With G0W0@ωB97X-D3(BJ)//ωB97X-D3(BJ), we obtain for gaseous GeFI3 (name: fluorotriiodogermane) a binding energy of occupied level 7 counted down from the HOMO, degenerate levels counted once of 15.2 eV and a binding energy of occupied level 8 counted down from the HOMO, degenerate levels counted once of 18.0 eV. Calculations on a shorted capacitor of polar (Pca21) Hf0.5Zr0.5O2 (001) between N-ended TiN(111) electrodes (8 cation planes thick, ordered alloy, rock-salt TiN strained to fit the film, abrupt single-domain model, polarization counted from cubic fluorite) with RPBE on r2SCAN+rVV10 geometries (remark: the same calculation in HSE06 missed its lab check; an electrode reconstructed) yield a conduction-band offset from the electrode Fermi level (P away from the interface) of 2.46 eV, an electron injection barrier at the electrode to which the polarization points of 3.92 eV, a Φp (P pointing away from the interface) of 1.73 eV and a φBp at the interface where P points from the film into the electrode of 0.27 eV. With r2SCAN-D4/SMD//B3LYP-D4 with 12 explicit outer waters, we obtain for the aqueous equilibrium [Hf(OH)6]²⁻ + C2H6O2 ⇌ [Hf(C2H5O2)(OH)5]²⁻ + H2O (ligand, in any protonation state: ethylene glycol) (remark: not checked against measurements, and ωB97M-V/SMD's mean absolute error on binding constants is 2.5 log units; a structure keeps a stray imaginary mode) a decimal logarithm of the equilibrium constant K at 25 °C of 1.7. Calculations on substitutional osmium on the aluminum site (Os(Al)) in 2H-AlN (net spin 2 μB at charge -1 and 3 μB at charge -2) with r²SCAN yield a mass-weighted displacement ΔQ between charge states -1 and -2 of 9.19 amu^½ Å and a largest atom displacement on changing charge state, -1/-2 of 0.61 Å.